Calculations on Ti8Sn2Te in C2/m with DFT (r2SCAN) yield a nearest neighbours (Ti–Ti) of 2.71 Å, a nearest neighbours (Ti–Te) of 2.76 Å and a nearest neighbours (Ti–Sn) of 2.86 Å.
Calculations on PtPd4MgAs in P4/mmm with DFT (r2SCAN) yield a nearest neighbours (Pd–As) of 2.49 Å and a nearest neighbours (Mg–Pt) of 2.80 Å.
Calculations on Pt4Ca3Ge4 in Immm with DFT (r2SCAN) yield a nearest neighbours (Pt–Ge) of 2.50 Å and a nearest neighbours (Ca–Ge) of 2.93 Å.
With r²SCAN+rVV10, we obtain for Rb2TlHgCl5 in Cmcm a nearest neighbours (Hg–Cl) of 2.58 Å, a nearest neighbours (Tl–Cl) of 2.92 Å and a nearest neighbours (Rb–Cl) of 3.33 Å.
With DFT (r2SCAN), we obtain for Ga2RhMn in P4/mmm a nearest neighbours (Rh–Ga) of 2.59 Å and a nearest neighbours (Mn–Ga) of 2.66 Å.
Calculations on NpCuSrS3 in Cmcm with DFT (r2SCAN) yield a nearest neighbours (Cu–S) of 2.32 Å, a nearest neighbours (Np–S) of 2.81 Å and a nearest neighbours (Sr–S) of 3.01 Å.
With DFT (r2SCAN), we obtain for SrPuO2(SeO3)2 in P-1 a nearest neighbours (Se–O) of 1.67 Å, a nearest neighbours (Pu–O) of 1.74 Å and a nearest neighbours (Sr–O) of 2.45 Å.
With r²SCAN+U, we obtain for Mn2P4O13 in C2221 a nearest neighbours (P–O) of 1.49 Å and a nearest neighbours (Mn–O) of 1.87 Å.
Calculations on Pd4Sr2As3P in P-4m2 with DFT (r2SCAN) yield a nearest neighbours (Pd–As) of 2.48 Å, a nearest neighbours (Pd–P) of 2.48 Å and a nearest neighbours (Sr–As) of 3.30 Å.
Calculations on C10H12O4S in P21 with r²SCAN+rVV10 yield a nearest neighbours (C–H) of 1.08 Å, a nearest neighbours (C–O) of 1.21 Å, a nearest neighbours (C–C) of 1.39 Å and a nearest neighbours (O–S) of 1.45 Å.
Calculations on Sn2Pt2VSc in Pmn21 with DFT (r2SCAN) yield a nearest neighbours (V–Pt) of 2.55 Å, a nearest neighbours (Pt–Sn) of 2.65 Å and a nearest neighbours (Sc–Pt) of 2.73 Å.
With r²SCAN+rVV10, we obtain for Fr2GeCl4 in I4/mmm a nearest neighbours (Ge–Cl) of 2.63 Å and a nearest neighbours (Fr–Cl) of 3.52 Å.
With r²SCAN+rVV10, we obtain for Cs4SeF2 in Cmcm a nearest neighbours (Cs–F) of 2.82 Å and a nearest neighbours (Cs–Se) of 3.44 Å.
Calculations on NaPbTaO5 in C2/c with DFT (r2SCAN) yield a nearest neighbours (Ta–O) of 1.97 Å, a nearest neighbours (Pb–O) of 2.05 Å and a nearest neighbours (Na–O) of 2.36 Å.
With r²SCAN+U, we obtain for Cr4Si2O7Cl2 in Pc a nearest neighbours (Si–O) of 1.61 Å, a nearest neighbours (Cr–O) of 1.96 Å and a nearest neighbours (Cr–Cl) of 2.40 Å.
Calculations on In5Ni2Sr in Immm with DFT (r2SCAN) yield a nearest neighbours (Ni–In) of 2.49 Å and a nearest neighbours (Sr–In) of 3.58 Å.
Calculations on Co12ErB6 in R-3m with DFT (r2SCAN) yield a nearest neighbours (Co–B) of 2.00 Å and a nearest neighbours (Er–B) of 2.99 Å.
Calculations on Co9Sc2La in R-3m with DFT (r2SCAN) yield a nearest neighbours (Co–Co) of 2.39 Å, a nearest neighbours (Sc–Co) of 2.83 Å and a nearest neighbours (La–Co) of 2.88 Å.
With r²SCAN+rVV10, we obtain for PtCs5Sb2 in R-3m a nearest neighbours (Pt–Sb) of 2.58 Å, a nearest neighbours (Cs–Pt) of 3.73 Å, a nearest neighbours (Cs–Sb) of 3.74 Å and a nearest neighbours (Cs–Cs) of 3.92 Å.
Calculations on InCd2Ba6 in Fmmm with DFT (r2SCAN) yield a nearest neighbours (Ba–In) of 3.62 Å and a nearest neighbours (Ba–Cd) of 3.63 Å.
With DFT (r2SCAN), we obtain for AgCu2Ba in R-3m a nearest neighbours (Cu–Ag) of 2.60 Å and a nearest neighbours (Ba–Cu) of 3.09 Å.
Calculations on NiGe2 in C2/m with DFT (r2SCAN) yield a nearest neighbours (Ni–Ge) of 2.41 Å.
With r²SCAN+rVV10, we obtain for MgRb3Ge2Br9 in P-3m1 a nearest neighbours (Mg–Br) of 2.65 Å, a nearest neighbours (Ge–Br) of 2.71 Å and a nearest neighbours (Rb–Br) of 3.78 Å.
With DFT (r2SCAN), we obtain for AlIn2Au5 in Cm a nearest neighbours (Au–Al) of 2.54 Å and a nearest neighbours (Au–In) of 2.83 Å.